We ran r2SCAN ΔSCF on r2SCAN+rVV10 geometries on a surface Si atom (bonded to 3 N, and to C of the adsorbate; 0.4 Å above the adsorbate-free surface's top heavy atom) beside intact adsorbed GaMe3 on clean β-Si3N4(10-10) slab (coverage 0.76 × 10¹⁴ cm⁻²) (remark: its lab check passed, but had no case like this; partly dissociated, with a bond stretched by over 18%; at best metastable, as a reacted form is lower) and found that its Si 2p3/2 binding energy (referenced to the vacuum level of the adsorbate-free surface, calibrated to one measured line) is 107.53 eV, its Si 2p3/2 core-level shift with respect to the substrate line is 0.14 eV, its initial-state term of ΔEB(Si 2p3/2) relative to the substrate line is 0.11 eV and its final-state relaxation term in BE(Si 2p3/2) − BE(substrate Si 2p3/2) is 0.03 eV.